Computed values

compound & symmetry & system & theory & d_min(Hf–S), q = -1 [Å] & off-center displacement of Hf (charge state -1) [Å] \\
\hline
ordered ZnSe0.25S0.75 & P-43m, no. 215 & point defect Hf_Zn, chemically ordered alloy & DD-RSH-CAM & 2.45 & 0.38 \\